DFT results

β-Si3N4 (P63/m), (11-20) surface, ending in half a plane of N over Si, from the bulk band edges by HSE => EA 0.9 eV; vs measured: Si3N4 (amorphous): electron affinity = 2 eV
trigonal BaMgNiF6 (P-31c, No. 163), (10-10) facet, terminated by Ni (out of MgNi), with half a plane of F, half a plane of F, Mg (out of MgNi) and Ba2F4 beneath by r2SCAN+U => Ni surface-atom displacement along the outward normal, referenced to the slab center -0.29 angstrom
hexagonal ErPdZn (P-62m, No. 189), (11-21) facet, PdZn-terminated, with Er beneath and, on the other side, terminated by 2 Pd, with 2 Er beneath by r²SCAN => γ_avg 1.22 J m-2, mean direction-averaged surface stress (tensile positive) 0.8 N/m
germanium dioxide, oxygen vacancy diffusion, rutile, q = +2 by RPA+ on r2SCAN's orbitals (remark: not checked against measurements) => migration barrier for the second-shortest hop (2.68 Å) 1.71 eV
orthorhombic Ca2As (Cmcm, No. 63) by r2SCAN+rVV10 => total magnetic moment per atom 0.0 μB per atom
Sc3PN (Cmcm), (001) surface, ending in half a plane of ScP over Sc by r²SCAN => surface energy γ 1.6 J m-2
Ba3SnP3 (P21/c), Sn vacancy by r2SCAN+rVV10 with HSE06 band edges (remark: further charges may be stable) => photoluminescence linewidth at 300 K for recombination of a valence-band hole with the defect in charge state -3 0.29 eV
tetragonal Ho2Au2Sn (P42/mnm, No. 136), (001) facet, terminated by half a plane of Sn, with Au beneath by r²SCAN => work function 4.1 eV